First-principles data

BaBiCa$_{2}$PbSSb (I4mm); LDA (remark: doubtful: the cell and its end members may not have kept one structure); mixing enthalpy with respect to I4mm Ba$_{2}$Ca$_{2}$SbBiS and I4mm Pb$_{2}$Ca$_{2}$SbBiS -13.69 meV/atom